Simulation summary

Crystal & Space group & Case & Theory & Result \\
\hline
tetragonal Ni2ZnAl2 & P4/mbm & - & r2SCAN & lattice parameter a 6.661 Å; cell length c 2.869 Å \\
monoclinic SiO2 & P21 & palladium replacing silicon (Pd_Si) (site 2 of 2), sublattice concentration 1/16 & SCAN+rVV10 & total spin moment per cell 2 μ_B; largest on-site spin moment 0.874 μ_B \\
tetragonal Nb3MoRu2 & P4/mmm & neutral antisite ruthenium on the niobium sublattice (Ru_Nb) (14-fold site), 24-atom supercell & rMS-RPBEl & near-Fermi-level density of states (DOS, window half-width ≈ 0.4 eV) 0.810 states/eV per atom \\
orthorhombic InGaAl2P4 & P2221 & selenium replacing phosphorus (Se_P) (next to 4 Al), sublattice concentration 1/16 & PBEsol & calculated width of the largest electronic gap close to EF 1.214 eV; calculated occupied-unoccupied gap 0.000 eV \\
cubic Y12Ni6Sn & Im-3 & platinum replacing nickel (Pt_Ni), sublattice concentration 1/12 & r2SCAN & near-Fermi-level density of states (DOS, window half-width ≈ 0.4 eV) 0.792 states/eV per atom \\
Pb2SnS2Te & P-3m1 & (11-20) surface, 4.3 Å film & SG4 & ionization potential 4.61 eV \\
IrCo5Ni & I4mm & - & HSE06 & net spin moment 1.62 μB/atom \\
Ba5Ga & P4/mmm & (110) surface, 8.8 Å film & PBEsol & electron work function 2.48 eV \\